According to DFT (r2SCAN), trigonal ScNbO3 (P-3m1, #164) has a volume of 10.8 Å^3/atom.